Simulation summary

1. amorphous SiO2 with 4.1 OH per nm², dimethylbis(methylcyclopentadienyl)hafnium adsorbed on a full inhibitor layer of acetic acid (bound by AcOH + OH* → C2H3O2* + H2O; 3.4 per nm²), less one molecule per cell,, 1.45 nm² cell: ωB97M-V//r²SCAN+rVV10 (remark: not checked against measurements; one patch of a glass that a learned potential made; the slab has a lower form) adsorption energy of the intact molecule, negative when bound -0.90 eV